Computed values

one W atom on free-standing single-layer trigonal-prismatic (1H) MoS2 with one top-face S vacancy, at 6% biaxial tensile strain was studied in HSE06+rVV10 on r2SCAN+rVV10 geometries (remark: not checked against measurements), where its ΔE‡ for downward passage through the sheet, relative to the landing site on the upper face equals 1.01 eV and its Ea for penetration of the sheet from below, from the landing site equals 1.01 eV.
Within r2SCAN+rVV10, single W atom on freestanding 1T-TiS2 monolayer with one S vacancy in the top S layer (remark: not checked against measurements; a lower path may be missing; a trap on the path costs more to leave; from below, a trap on the path costs more to leave; the highest hop lies on one face, not in the crossing) is found to have a ΔE‡ for downward passage through the sheet, relative to the landing site on the upper face of 0.82 eV and an Ea for penetration of the sheet from below, from the landing site of 1.33 eV.
Within r2SCAN+rVV10, one calcium atom on an unsupported, defect-free monolayer of 1H-MoS2 (remark: not checked against measurements; assumes that the spin changes freely) is found to have a barrier to cross the sheet from its landing position of 6.45 eV.
Within RPBE on r2SCAN+rVV10 geometries, one Ni atom on free-standing monolayer GaS with one S vacancy in the upper face (remark: not checked against measurements; a trap on the path costs more to leave; from below, a trap on the path costs more to leave) is found to have a ΔE‡ for downward passage through the sheet, relative to the landing site on the upper face of 1.63 eV and an Ea for penetration of the sheet from below, from the landing site of 0.45 eV.
Within HSE06+rVV10 on r2SCAN+rVV10 geometries, Cd (single atom) / free-standing pristine 1L InSe (remark: not checked against measurements) is found to have a barrier to cross the sheet from its landing position of 1.66 eV.
Within r2SCAN+rVV10 on rev-vdW-DF2 geometries, one Mg atom on free-standing monolayer 1H-NbS2 with two S vacancies, one in each face and as close as they can be (remark: not checked against measurements; noisy, as this method makes the sheet falsely magnetic) is found to have a barrier to cross the sheet from its landing position of 2.07 eV.
Within r2SCAN+rVV10, Pt (single atom) / free-standing pristine 1L 1T-PtS2 (remark: not checked against measurements) is found to have a barrier to cross the sheet from its landing position of 3.14 eV.
Mo single atom on a free-standing 1H-MoTe2 monolayer with a single O-for-Te substitution in the top Te layer was studied in rev-vdW-DF2 on r2SCAN+rVV10 geometries (remark: not checked against measurements; a trap on the path costs more to leave; from below, a trap on the path costs more to leave), where its ΔE‡ for downward passage through the sheet, relative to the landing site on the upper face equals 1.29 eV and its Ea for penetration of the sheet from below, from the landing site equals 0.42 eV.